Simulation summary

We ran r²SCAN+rVV10+SOC on Ca3Pt6PdB2 (space group C2/m, no. 12) and found that its density of states N(E) averaged over approximately E_F ± 0.4 eV is 0.258 states/eV per atom.
When the GaAlSb2(100) surface (space group Pca21, no. 29) (15.0 Å film) is calculated with HSEsol, the electron affinity is 4.2 eV.
We ran r2SCAN meta-GGA on La3ScO6 (space group Amm2) and found that its ΔH_f is -3.7 eV atom⁻¹.
When the MgYTl(10-10) surface (space group P-62m, no. 189) (12.9 Å film) is calculated with vdW-DF-C09, the vacuum work function is 2.9 eV.
When rhenium on the tin site in alpha-stannous sulfide (space group Pnma, no. 62) (1 in 16) is calculated with B1WC, the M_tot per cell is 1 Bohr magnetons and the largest atomic spin magnetic moment is 0.915 Bohr magnetons.
When the ZrTa2C3(010) surface (space group C2/c, no. 15) (4.8 Å film) is calculated with HSE06 hybrid DFT, the density of states N(E) averaged over approximately E_F ± 0.2 eV is 0.372 states/eV per atom.
We ran r²SCANh on cesium on the rubidium site in cubic perovskite RbUO3 (1 in 7) and found that its calculated HOMO-LUMO gap is 2.602 eV, its M_tot per cell is 7 Bohr magnetons and its largest atomic spin magnetic moment is 0.895 Bohr magnetons.
When a neutral nickel vacancy defect (next to 4 Fe, 2 Ni, 2 Pd and 4 Pt) in Fe3Pt4PdNi4 (space group Pm, no. 6) (24-atom cell) is calculated with r2SCAN meta-GGA, the mean radial displacement of the defect's first coordination shell (positive outward) is -0.014 Å and the largest atomic shift in the host crystal is 0.073 Å.